First-principles data

Rh2Y (Fd-3m), crystal structure from r2SCAN | DFT (PBEsol) | average Fermi velocity: 4.25 ×10⁵ m/s